Calculated properties

[HSE06+BSE] zinc titanium nitride in I-42d: binding energy of the lowest direct exciton = 0.251 eV, energy of the lowest bright exciton = 3.354 eV, refractive index at 589 nm with excitons = 2.899
[HSE06] TiAuGa2 in P4/mmm (remark: without LO-TO splitting): highest zone-center phonon frequency = 253 cm⁻¹
[RS-DDH] rubidium hexachlorotitanate in P-3m1: theoretical band gap = 4.68 eV
[r2SCAN+D3(BJ)-ATM] rhombohedral Ba2BiSbO6: highest zone-centre vibration of the computed cell = 691.5 cm⁻¹
[PBEsol] Ba2Sr2AsSe2I in P2/m: mean electron effective mass = 0.36 electron masses
[PBEsol] Ni6Ge2Si in P-62m, -2% biaxial strain in the (0001) plane: resistivity at 300 K = 19.1 μΩ cm
[HISS] Th4Si3GeSe4 in C2/m: volume = 23.5 Å³ per atom
[LDA] L10 IrMn in P4/mmm, +2.25% uniaxial strain along [001]: density of states within about 0.4 eV of the Fermi level = 1.116 states/eV per atom, largest spin moment on one atom = 2.213 μB
[SevenNet-l3i5 (machine-learned potential)] Co2InGe2 in P-3m1: lowest optical phonon at the zone centre (negative if imaginary) = 15.12 cm⁻¹
[PBEsol] Cu2CdSiSeSTe2 in P1: mean electron effective mass = 0.08 electron masses
[r2SCAN+D3(BJ)] gallium(I) bromide in C2/m, with the lattice vectors of GaCl: theoretical band gap = 0.56 eV
[DD-r2SCANH+SOC] 2H-YCuO2 in P6_3/mmc, +1.2% [11-20]/[1-100] shear strain: theoretical smallest direct gap = 4.653 eV
[HSE06+D3(BJ)] NbW2S4Te2 in Cm, P = 1.5 GPa: volume = 18.7 Å³ per atom
[rVV10] SnPbCl2I2 in P-1 (remark: doubtful: it relaxed to a cell whose proportions differ from the given one's by over 8%): hole mass (harmonic mean over directions) = 1.683 m_e, shear modulus (Hill average) = 5.23 GPa, Young's modulus (Hill average) = 14.46 GPa, highest zone-centre vibration of the computed cell = 186.8 cm⁻¹, energy of mixing from PbClI and SnClI in the C2/m structure = -0.099 meV/atom, Poisson's ratio (Hill average) = 0.382
[HSE06+D3] germanium tetrafluoride in I-43m, P = 4 GPa (remark: doubtful: two programs disagree under rVV10): lowest optical phonon at the zone centre (negative if imaginary) = 169.3 cm⁻¹
[PBEsol] Mg2Cd3S5 in Imm2: volume = 23.8 Å³ per atom
[PBEsol] AgHg2GaTe4 in I-42m (remark: without LO-TO splitting): highest zone-center phonon frequency = 192 cm⁻¹
[HSE06] NaPbIrH6 in F-43m (remark: without LO-TO splitting): highest zone-center phonon frequency = 2044 cm⁻¹
[HSE06] Ba2BiTaO6 in C2/m: mean distance from the Bi site to its 6 nearest neighbours = 2.341 Å
[LDA] NbHgI4 in C2/m (remark: doubtful: it relaxed to a cell whose proportions differ from the given one's by over 8%): volume = 31.8 Å³ per atom
[LDA] sodium tetrafluorobromate in I-4 (remark: doubtful: it includes the strain energy of another functional's geometry): formation energy = -1.75 eV per atom
[r2SCAN] Sc7InN8 in Cmmm: mean electron effective mass = 0.31 electron masses
[HLE16] MgCdSi2Sb4 in I-4: theoretical band gap = 0.57 eV
[HSE06] MnBi2 in Pnnm (remark: not the ground state; doubtful: it relaxed to a cell whose proportions differ from the given one's by over 8%): density of states within about 0.2 eV of the Fermi level = 0.276 states/eV per atom, spin polarisation near the Fermi level = 35.63 %, largest spin moment on one atom = 4.618 μB